{"formula": "C4H7ClN2Na2O4S", "sg": "Imma, orthorhombic", "xc": "r2SCAN+rVV10", "mean phonon frequency (Na) [cm-1]": 186, "mean phonon frequency (C) [cm-1]": 909, "mean phonon frequency (O) [cm-1]": 427, "mean phonon frequency (N) [cm-1]": 762, "mean phonon frequency (H) [cm-1]": 1681, "mean phonon frequency (S) [cm-1]": 237}